With GLLB-SC, we obtain for tetragonal TiSi2C3 (I-4m2) (+3% (001) biaxial strain, out-of-plane dimension fixed) a computed direct band gap of 1.843 eV.